| compound | case | functional | remark | result |
|---|---|---|---|---|
| glassy Ga₂O₃ | Ga atom (bonded to 5 O; 3.99 Å from the defect) at an O vacancy (charge 0; the missing O was bonded to 3 Ga; nearest metals Ga at 1.4 Å, Ga at 1.5 Å, Ga at 2.3 Å, Ga at 3.3 Å and Ga at 3.3 Å) | HSE06 on r2SCAN geometries | such values missed their lab check; a learned potential made the glass | gallium-71 quadrupolar coupling C_Q -14.2 MHz |
| a-GaZnO (Ga:Zn = 5:1) | Ga atom (bonded to 4 O; 3.89 Å from the defect) at interstitial H (charge +1; as a hydroxyl; nearest metals Ga at 2.3 Å, Zn at 2.3 Å, Ga at 2.6 Å, Ga at 2.7 Å and Ga at 2.8 Å) | HSE06 on r2SCAN geometries | such values missed their lab check; a learned potential made the glass; includes a lasting rearrangement of the glass | gallium-71 quadrupolar coupling C_Q 16.4 MHz |
| amorphous In-Ga-Zn-O (In:Ga:Zn = 2:3:1) | Ga atom (bonded to 4 O at 1.84 to 1.87 Å) (the higher in coupling of 2 such), defect-free, quenched sample 5 | r²SCAN | such values missed their lab check; a learned potential made the glass | gallium-71 quadrupolar coupling C_Q -4.7 MHz; electric-field-gradient (EFG) asymmetry η 0.87 |
| a-InGaO (In:Ga = 1:2) | Ga atom (bonded to 4 O at 1.83 to 1.88 Å) (the higher in coupling of 2 such), defect-free, quenched sample 5 | r²SCAN | such values missed their lab check; a learned potential made the glass | gallium-71 quadrupolar coupling C_Q 11.1 MHz; electric-field-gradient (EFG) asymmetry η 0.36 |
| amorphous In-Ga-Zn oxide (In:Ga:Zn = 1:4:1) | Ga atom (bonded to 5 O; 3.35 Å from the defect) at interstitial H (charge +1; as a hydroxyl; nearest metals Ga at 2.4 Å, In at 2.7 Å, Ga at 3.0 Å, Zn at 3.1 Å and Ga at 3.4 Å) | r²SCAN | such values missed their lab check; a learned potential made the glass | gallium-71 quadrupolar coupling C_Q -11.4 MHz; electric-field-gradient (EFG) asymmetry η 0.74 |
| a-GaZnO (Ga:Zn = 2:1) | Ga atom (bonded to 4 O; 3.23 Å from the defect) at interstitial H (charge +1; as a hydroxyl; nearest metals Ga at 2.5 Å, Zn at 2.6 Å, Ga at 3.2 Å, Zn at 3.3 Å and Ga at 3.3 Å) | LAK on r2SCAN geometries | such values missed their lab check; a learned potential made the glass; includes a lasting rearrangement of the glass | gallium-71 quadrupolar coupling C_Q 16.5 MHz |
| a-InGaO (In:Ga = 1:5) | Ga atom (bonded to 4 O; 3.86 Å from the defect) at an O vacancy with one H 3.2 Å away (charge -1; as H on metal; the missing O was bonded to 3 Ga; the metals nearest to the vacant site are Ga at 1.6 Å, In at 1.8 Å, Ga at 2.1 Å, Ga at 3.1 Å and Ga at 3.4 Å) | LAK on r2SCAN geometries | such values missed their lab check; a learned potential made the glass; metals trap two of the electrons, and in HSE06 such forms are almost never as stable as charge +1 | gallium-71 quadrupolar coupling C_Q 6.9 MHz |
| a-GaZnO (Ga:Zn = 1:1) | Ga atom (bonded to 4 O; 3.65 Å from the defect) at an O vacancy holding one H (charge +1; as H on metal; the missing O was bonded to 2 Ga and 1 Zn; nearest metals Ga at 1.8 Å, Zn at 2.1 Å, Ga at 2.8 Å, Zn at 2.9 Å and Ga at 3.2 Å) | r²SCAN | such values missed their lab check; a learned potential made the glass | gallium-71 quadrupolar coupling C_Q 12.2 MHz; electric-field-gradient (EFG) asymmetry η 0.86 |
| amorphous In-Ga-Zn-O (In:Ga:Zn = 1:2:1) | Ga atom (bonded to 4 O and 1 H; to 4 O without the defect; 1.81 Å from the defect) at interstitial H (charge -1; as H on metal; nearest metals In at 1.7 Å, Ga at 1.8 Å, Ga at 2.5 Å, Zn at 3.1 Å and Ga at 3.4 Å) | LAK on r2SCAN geometries | such values missed their lab check; a learned potential made the glass; usually not the lowest form at this charge; includes a lasting rearrangement of the glass | gallium-71 quadrupolar coupling C_Q 18.3 MHz |